Simulation summary

Formula	Symmetry	Case	Method	Remark	Result
2H-molybdenum(IV) sulfide	-	H–O complex ($\mathrm{H_{i}}$–$\mathrm{O_{S}}$)	r2SCAN	-	(+1/0) level relative to the valence band maximum 0.82 eV
(0001)-oriented Nb$_{5}$Si$_{3}$B surface	P6$_{3}$/mcm	terminated by Nb$_{3}$Si$_{3}$ over Nb$_{2}$B and, on the other side, terminated by Nb$_{2}$B over Nb$_{3}$Si$_{3}$	r2SCAN	-	mean specific surface energy 2.54 J m⁻²; average isotropic surface stress (positive = tensile) 1.2 N/m
Pb0.745Ba0.255S	Fm-3m	random alloy	r2SCAN+rVV10	-	volume per atom 27.9 Å³ per atom
ordered AlSb$_{0.25}$As$_{0.75}$	P$\bar{4}$3m	Sb antisite on the Al site (SbAl), under the most favorable growth conditions for the defect	r2SCAN+rVV10 with HSE06 band edges	-	formation energy at the VBM for charge state +2 0.42 eV; formation energy at the VBM for charge state +1 1.04 eV; formation energy at the VBM for charge state 0 2.05 eV; formation energy at the VBM for charge state -1 3.83 eV
w-boron nitride	-	Si incorporated on the B sublattice (SiB), under the most favorable growth conditions for the defect	r2SCAN with HSE06 band edges	-	formation energy at the VBM for charge state +1 -0.27 eV
La2Ir3Sb4	Pnma	(100) surface, ending in Sb over Sb and Ir	r2SCAN	-	work function 4.62 eV
M-type LuTaO4	C2/c	Lu vacancy, in the growth that favours it most	r2SCAN with HSE06 band edges	-	formation energy at the VBM for charge state +3 3.84 eV; formation energy at the VBM for charge state +2 3.87 eV; formation energy at the VBM for charge state +1 5.15 eV; formation energy at the VBM for charge state -1 7.78 eV; formation energy at the VBM for charge state -3 10.38 eV
C$_{2}$H$_{4}$K$_{2}$N$_{2}$O$_{5}$	P2$_{1}$/c	-	HSE06	-	computed band gap of the monolayer 4.55 eV
Zn$_{0.75}$Mg$_{0.25}$GeO$_{3}$	R$\bar{3}$	random-alloy phase	HSE06	-	computed energy gap 4.70 eV
BaTi4O9	Pmmn	interstitial O	r2SCAN with HSE06 band edges	further charges may be stable	(0/−2) level relative to the valence band maximum 2.30 eV; (0/−2) level's depth below the conduction band minimum 2.14 eV
double perovskite barium indium niobate	-	In vacancy (VIn), under the most favorable growth conditions for the defect	r2SCAN with HSE06 band edges	-	formation energy at the VBM for charge state 0 4.38 eV; formation energy at the VBM for charge state -3 8.15 eV
ordered Mg$_{0.5}$Zn$_{0.5}$Se	I$\bar{4}$2d	F incorporated on the Se sublattice (FSe)	HSE06	-	(+1/−1) level relative to the valence band maximum 2.44 eV; (+1/−1) level's depth below the conduction band minimum 0.62 eV
B4 zinc(II) oxide	-	In–Cu complex (InZn–CuZn)	r2SCAN	-	ΔE relative to the closest pair (lowest found, q = 0, d = 4.56 Å) 0.22 eV
(010)-oriented BaAg$_{2}$TiS$_{4}$ surface	I222	terminated by 2 S over BaAg$_{2}$Ti, from the bulk band edges	HSE06	-	electron affinity 4.22 eV
Ba2BiInS5	Cmc21	Mg on In's site, in the growth that favours it most	r2SCAN+rVV10 with HSE06 band edges	further charges may be stable	formation energy at the VBM for charge state +1 0.07 eV; formation energy at the VBM for charge state -1 1.05 eV
lead titanium oxide (PbTiO$_{3}$)	P2$_{1}$/m	(001) surface, terminated by O over O and Pb	r2SCAN	-	surface LUMO depth below the bulk conduction band minimum 0.67 eV; isotropic part of the surface stress tensor (positive for tension) 1.6 N/m
ordered Cd$_{0.875}$Zn$_{0.125}$Te	F$\bar{4}$3m	self-trapped electron polaron	r2SCAN+rVV10	no self-trapped carrier was found	self-trapping energy 0.00 eV
C6H8Cl2CuN2	C2/m	(100) surface, ending in H2Cl over 2 H, from the bulk band edges	HSE06	-	ionization energy 7.26 eV
(001)-oriented Ba$_{3}$Ge$_{2}$N$_{2}$ surface	P2$_{1}$/m	terminated by BaGe over N	r2SCAN+rVV10	-	E$_{surf}$ 0.91 J m⁻²
Sc5WRu6	Cmmm	(001) surface, ending in half a plane of Sc over 3 Ru	r2SCAN	-	E$_{surf}$ 2.41 J m⁻²
(210)-oriented TiGe surface	Pnma	terminated by Ge over Ti	r2SCAN	-	work function 4.35 eV
(010)-oriented Sr$_{6}$Zn$_{2}$N surface	P2$_{1}$/c	terminated by Sr over Sr	r2SCAN	-	change in distance of the outermost Sr atoms from the slab midplane on relaxation -0.07 Å
antimony(III) sulfide (Sb$_{2}$S$_{3}$)	P$\bar{1}$	(001) surface, terminated by S over S and Sb, from the bulk band edges	r2SCAN+rVV10	-	electron affinity 3.65 eV
CrB-type YGe	-	As in dilute solid solution	r2SCAN	it replaces Ge; with a chemical potential of -0.73 eV for the replaced atom	ΔH$_{sol}$ (elemental solute reference) -1.34 eV